Calculated properties

| Compound | Space group | System | Theory | Remark | Result |
|---|---|---|---|---|---|
| (110) Ta3WMn2 surface | P4/mmm | 8.7 Å thick layer | MACE-MPA-0 (machine-learned potential) | - | surface energy 2.6 J/m² |
| Ru2Si | - | (010) film, about 8 Å thick, with Pd for the outermost Ru | GGA-PBEsol | - | mean distance to the nearest neighbour 2.390 Å; height between the outermost atoms 6.158 Å; distance from a replaced site to the nearest atom of the rest of the film 2.380 Å |
| (010) YPtAg surface | Cmcm | 19.0 Å thick layer | r2SCAN+SOC | - | density of states within about 0.2 eV of the Fermi level 0.441 states/eV per atom |
| Na2LiSc6Nb3N12 | Fmm2 | - | HSE06 hybrid DFT | - | calculated band gap 1.9 eV |
| Hf4RhCu | P4/mmm | neutral Cu vacancy, pure-element reservoirs, 24-atom supercell | r2SCAN+SOC | doubtful: it includes the strain energy of another functional's geometry | formation energy 1.5 eV |
| Hf3Zr14WP18 | C2 | - | r2SCAN+SOC | - | density of states within about 0.4 eV of the Fermi level 0.498 states/eV per atom |
| Cr2Mn3Al | P4/mmm | - | GGA-PBEsol | - | lowest optical phonon at the zone centre (negative if imaginary) 96.16 cm⁻¹ |
| ordered BiSbS1.5Te1.5 | - | two-dimensional structure | HSE12 | - | calculated widest gap near the Fermi level 0.681 eV; calculated gap between filled and empty levels 0.681 eV |
| YPt2Al3 | P-3m1 | neutral interstitial N, pure-element reservoirs, 54-atom supercell | GGA-PBEsol | - | formation energy -1.3 eV |
| (110) Ti2CrRh surface | P4/mmm | 8.5 Å thick layer | r2SCAN meta-GGA | - | work function 4.3 eV |
| Au2SiO3 | Cc | - | r2SCAN meta-GGA | - | hole mass (harmonic mean over directions) 1.524 m_e; median energy of the optical transitions 6.379 eV |
| (100) In4GaNAs4 surface | I-4 | 18.2 Å thick layer | mBEEF | - | electron affinity 4.6 eV |